DFT results

crystal  case  method  remark  result
amorphous In-Ga-Zn oxide (In:Ga:Zn = 1:2:1)  Ga atom (bonded to 4 O and 1 H; to 4 O without the defect; 1.86 Å from the defect) at interstitial H (charge -1; as H on metal; nearest metals Zn at 1.6 Å, Ga at 1.9 Å, Ga at 3.0 Å, Ga at 3.1 Å and Ga at 3.2 Å)  LAK on r2SCAN geometries  such values missed their lab check; a learned potential made the glass; usually not the lowest form at this charge  quadrupole coupling C_Q of ⁷¹Ga 17.2 MHz
glassy Ga₂O₃  Ga atom (bonded to 5 O; 3.79 Å from the defect) at interstitial H (charge +1; as a hydroxyl; nearest metals Ga at 2.3 Å, Ga at 2.4 Å, Ga at 2.7 Å, Ga at 2.7 Å and Ga at 3.0 Å)  r2SCAN meta-GGA  such values missed their lab check; a learned potential made the glass; the sign means little, as η is near 1  quadrupole coupling C_Q of ⁷¹Ga -20.0 MHz; field-gradient asymmetry η 0.95
amorphous gallium zinc oxide with an atomic Ga:Zn ratio of 5:1  Ga atom (bonded to 5 O; 2.38 Å from the defect) at interstitial H (charge +1; as a hydroxyl; nearest metals Ga at 2.4 Å, Ga at 2.4 Å, Ga at 2.6 Å, Zn at 2.7 Å and Zn at 3.1 Å)  LAK on r2SCAN geometries  such values missed their lab check; a learned potential made the glass  quadrupole coupling C_Q of ⁷¹Ga 12.9 MHz
non-crystalline In–Ga–Zn oxide with [In]:[Ga]:[Zn] = 1:4:1  Ga atom (neighbours O at 1.84, 1.86 and 1.89 Å; H at 1.59 Å; nearest metal Ga at 3.06 Å; 1.59 Å from the defect) at an O vacancy holding one H (charge -1; as H on metal; the missing O was bonded to 1 In and 3 Ga; nearest metals Ga at 1.8 Å, Ga at 2.0 Å, In at 2.5 Å, Ga at 2.5 Å and Ga at 3.1 Å)  HSE06 on r2SCAN geometries  such values missed their lab check; a learned potential made the glass; metals trap two of the electrons, and in HSE06 such forms are almost never as stable as charge +1; the sign means little, as η is near 1  quadrupole coupling C_Q of ⁷¹Ga 8.9 MHz; field-gradient asymmetry η 0.95